compound	space group	functional	long-wavelength limit of the optical refractive index n∞	electronic part of the relative permittivity (εel)	index of refraction at 589 nm	birefringence in the long-wavelength limit	birefringence (λ = 589 nm)	direct absorption edge (α = 1 μm⁻¹) [eV]
Ti2I2BrCl	Pmn21, orthorhombic	r²SCAN+U+rVV10 shifted to the HSE06 gap	2.04	4.17	2.13	0.092	0.154	2.64